formula	space group	system	method	remark	result	expt.
orthorhombic Cs2O6SeW	Pnma	-	HSE06 hybrid DFT	-	enthalpy of formation -1.8 eV/atom	-
CsHgSb	I4/mmm	-	r²SCAN+rVV10	-	average volume per atom 55 Å3/atom	-
monoclinic Cd2SSe3	P21	-	r2SCAN meta-GGA	-	enthalpy of formation -0.5 eV/atom	-
ZnN2O2F4	Pmmn	-	r²SCAN+rVV10	-	enthalpy of formation -1.2 eV/atom	-
tetragonal Cd2GeTe4	I-4	-	r²SCAN+rVV10	-	G 16 GPa; tensile modulus 41 GPa	-
hexagonal Sb3Ti5	P63/mcm	-	r2SCAN meta-GGA	-	incompressibility 108 GPa	-
EuBe8As2P4	Immm	-	HSE06 hybrid DFT	-	theoretical direct band gap 0.21 eV	-
orthorhombic BiHf2IrPt2SbScSn	Imm2	-	r²SCAN with the gap of HSE06, with independent particles	-	thin-film extinction coefficient (k) at λ = 365 nm 2.66; index of refraction of the film at 365 nm 3.87	-
triclinic CdCuSb5Si3	P1	temperature: 300, mass of: Sb, mass: 75.0	Boltzmann equation in PET-MAD, on a structure that the potential relaxed and DFT didn't, with Sb's mass set to 75	-	relative coherence contribution to the lattice thermal conductivity at 300 K (BTE, machine-learned potential, mass of one element modified) 0.81 %; four-phonon scattering fraction for heat-carrying phonons at 300 K (BTE, MLIP, one element's mass changed) 9.4 %; mean free path above which phonons carry half of the heat at 300 K (Boltzmann transport equation, machine-learned potential, altered mass for one element) 249.5 nm; κ_lat(300 K) along the a axis from the BTE with MLIP force constants and mass substitution on one element 8.06 W/(m K); b-axis lattice thermal conductivity κ_lat at 300 K with mass substitution on one element (machine-learned interatomic potential, phonon BTE) 7.91 W/(m K); MLIP-based κph parallel to c at 300 K from the Peierls–Boltzmann equation, with one element assigned a different atomic mass 7.53 W/(m K)	-
cubic MnO4Rh2	Fd-3m	-	r2SCAN meta-GGA	-	maximum magnetic moment on an individual atom 3.94 μB; magnetisation μ0M 0.00 T; energy of the lowest non-ferromagnetic order relative to the ferromagnetic state -16 meV per magnetic atom	-
monoclinic As2O8Te	Cc	-	r²SCAN+rVV10	-	theoretical energy band gap 2.4 eV	-
orthorhombic LiNbO3	P21212	-	HSE06 hybrid DFT	-	net magnetic moment μ 0.0 μ_B/atom	-
hexagonal BHf5Si3	P63/mcm	-	GGA-PBEsol	-	G 110 GPa; tensile modulus 269 GPa	-
hexagonal AlNb3O6	P6322	-	HSE06 hybrid DFT	-	theoretical direct band gap 2.35 eV; theoretical band-gap energy (incl. SOC) 2.06 eV; density 6.15 g/cm³; decomposition energy ΔEd (compound minus competing phases) 59 meV/atom	-
Mg6Nb2Zn	P4/nmm	-	r²SCAN+rVV10	-	average volume per atom 21 Å3/atom	-
HfIr6InB	F-43m	-	r2SCAN meta-GGA	-	decomposition energy ΔEd (compound minus competing phases) 20 meV/atom; N(EF) 0.32 per eV per atom	-
hexagonal O2Se(10-11)	P63/m	-	r²SCAN+rVV10	perhaps lowered by a distortion	surface energy 0.5 J/m²	-
trigonal NSb2Ti6	P-3m1	-	r2SCAN meta-GGA	the magnetic order is undecided	maximum magnetic moment on an individual atom 0.03 μB; magnetisation μ0M 0.03 T; modulus of the electron spin polarization P(EF) 7 %; energy of the lowest non-ferromagnetic order relative to the ferromagnetic state 0.0 meV per magnetic atom	-
orthorhombic RhYZr	Pnma	-	GGA-PBEsol	-	incompressibility 101 GPa	-
tetragonal Li4Pt	I4/m	-	r2SCAN meta-GGA	-	G 14 GPa; tensile modulus 38 GPa	-
orthorhombic B6LiSi11	Cmce	-	r2SCAN meta-GGA	-	TDDFT reflectance at 58.4 nm 7.1 %; TDDFT reflectance at 30.4 nm 0.25 %; TD-DFT optical penetration depth δp at λ = 58.4 nm 37.3 nm; TD-DFT optical penetration depth δp at λ = 30.4 nm 173.9 nm	-
orthorhombic Ga2Se5	Pnn2	temperature: 900, bands: hse06, carriers: holes, doping: 19	perturbation theory (r²SCAN)	-	electronic contribution to the dielectric constant as entered in AMSET 7.7	-
monoclinic Be3Se2Te	Cc	temperature: 300	HSE06 hybrid DFT	-	κL,c (300 K, BTE, HSE06) 45.19 W/(m K)	-
hexagonal MgMo2N3	P63/mmc	-	r2SCAN meta-GGA	-	G 192 GPa; tensile modulus 472 GPa	-
WO3	P4/nmm	-	r²SCAN+rVV10	-	enthalpy of formation -2.3 eV/atom	WO3 (P21/c): formation enthalpy = -200 kcal/mol
rhombohedral AlB2Lu3O12Te	R3	temperature: 300	Boltzmann equation in r²SCAN	-	r2SCAN direction-averaged lattice thermal conductivity κL at 300 K 7.3 W/(m K); lattice contribution to the thermal conductivity along the least conducting axis at 300 K, calculated by solving the BTE with the r²SCAN functional 6.63 W/(m K); κL anisotropy (max/min) at 300 K from the r²SCAN phonon BTE 1.15; mean phonon Γ/ω at 300 K (r2SCAN BTE) 1.16 %; relative coherence contribution to the lattice thermal conductivity at 300 K (BTE, r2SCAN) 3.52 %	-
tetragonal Cu2HgTe4Ti(001)	P-42m	-	r2SCAN meta-GGA	-	surface energy 0.4 J/m²	-
rhombohedral Na2Nd2Se3TbTe2	R3m	-	r2SCAN meta-GGA	-	density 5.68 g/cm³; decomposition energy ΔEd (compound minus competing phases) 29 meV/atom; N(EF) 0.15 per eV per atom	-
Mo2C	Pbcn	(111) surface	DFT-LDA	-	work function 4.2 eV	Mo2C (phase not stated): work function = 4.74 eV
orthorhombic GeSbTe	Pnna	temperature: 600, bands: hse06, carriers: electrons, doping: 19	phonons at Γ and the response to a field (r²SCAN+rVV10)	-	AMSET input static dielectric constant ε0 15.4; effective energy of the polar optical phonons 7 meV	-
tetragonal O20SbV7	P4/n	-	r²SCAN+rVV10	without LO-TO splitting	highest optical phonon frequency at Γ 1047 cm^-1	-
ThCu2Si2	I4/mmm	(112) surface	r2SCAN meta-GGA	-	work function 4.3 eV	-